With PBE+D4, we obtain for ordered BeSe0.5S0.5 in P-4m2, no. 115 (remark: doubtful: it includes the strain energy of another functional's geometry) an energy of mixing from BeSe and BeS in the F-43m structure of 15.40 meV/atom. Calculations on ordered BeSe0.75S0.25 in P-43m, no. 215 with PBE+D4 (remark: doubtful: it includes the strain energy of another functional's geometry) yield an energy of mixing from BeSe and BeS in the F-43m structure of 11.05 meV/atom.